Within HSE06@PBE, a sheet of 4H-tin disulfide (P6_3mc, hexagonal) (1 monolayer) is found to have an E_vac − E_CBM of 4.9 eV. In the lab, SnS2 (P-3m1) shows an electron affinity of 4.16 eV (single crystal, 300 K, slight surface contamination, possible band bending, XPS and IPES).
The (100) surface plane of Hf5ZrN6 (C2/m, monoclinic) (9.7 Å thick film) was studied in PET-OMAD-S (machine-learned potential), where its specific surface energy equals 2.8 J/m².
The (111) surface of K2PdCl6 (Fm-3m) (5.7 Å film) was studied in DFT (PBE), where its E_vac − E_CBM equals 5.4 eV.
Li4CaCdGe2 (R-3m, rhombohedral) was studied in DFT (r2SCAN), where its D(E) averaged from about 0.4 eV below to about 0.4 eV above EF equals 0.221 states/eV per atom.